1. Nb2Ba4O9 (#176): r2SCAN optical dielectric constant calculated with r2SCAN 3.76
2. Ba2CaO2Br2 (I4/mmm): r2SCAN+U ΔSCF, scaled to measurement predicted lowest Ce³⁺ 4f → 5d excitation energy 2.48 eV